[r2SCAN] hexagonal La₃MgAlS₇ in P6₃, no. 173: strongest Raman line = 140 cm-1, strongest Raman line percent of area = 16, strongest Raman line efficiency = 190 ×10⁻⁹ per cm per sr, total Raman efficiency = 1200 ×10⁻⁹ per cm per sr, mean electronic permittivity = 5.99
[HSE06+SOC] laitakarite (Bi₄Se₃), conduction-band electrons: Seebeck coefficient at 600 K (doping 1e+18 per cm³) = -70 μV/K, Seebeck coefficient at 600 K (doping 1e+19 per cm³) = -71 μV/K, Seebeck coefficient at 600 K (doping 1e+20 per cm³) = -74 μV/K, Seebeck coefficient at 600 K (doping 1e+21 per cm³) = -47 μV/K
[r2SCAN] monoclinic CaTeO₃ in P2₁, no. 4: rms displacement at 298 K (Ca, a) = 0.123 Å, rms displacement at 298 K (Ca, b) = 0.096 Å, rms displacement at 298 K (Ca, c) = 0.096 Å, rms displacement at 298 K (Te, a) = 0.113 Å, rms displacement at 298 K (Te, b) = 0.101 Å, rms displacement at 298 K (Te, c) = 0.099 Å
[r2SCAN+SOC] LiBaP in P63/mmc: undoped Seebeck coefficient (900 K) = -214 μV/K
[r2SCAN+U] tetragonal MnHf(AsO₄)₂ in I4̄m2, no. 119: highest phonon frequency = 959 cm-1, highest longitudinal phonon frequency at gamma = 930 cm-1, mean phonon frequency = 397 cm-1, Debye temperature of the mean phonon frequency = 762 K, widest phonon gap = 230 cm-1, zero point energy = 73.9 meV/atom
[r2SCAN] hexagonal Al₅C₃N in P6₃/mmc, no. 194: rms displacement at 298 K (Al, c) = 0.070 Å, rms displacement at 298 K (Al, perpendicular to c) = 0.063 Å, rms displacement at 298 K (C, c) = 0.066 Å, rms displacement at 298 K (C, perpendicular to c) = 0.061 Å, rms displacement at 298 K (N, c) = 0.056 Å, rms displacement at 298 K (N, perpendicular to c) = 0.060 Å
[r2SCAN] triclinic Ba₃(PSe₄)(PO₄) in P1̄, no. 2: volume = 23.1 Å³ per atom
[r2SCAN+SOC] rhombohedral LaAlO₃, hole-type charge carriers: Seebeck coefficient at 600 K (doping 1e+18 per cm³) = 837 μV/K, Seebeck coefficient at 600 K (doping 1e+19 per cm³) = 639 μV/K, Seebeck coefficient at 600 K (doping 1e+20 per cm³) = 441 μV/K, Seebeck coefficient at 600 K (doping 1e+21 per cm³) = 248 μV/K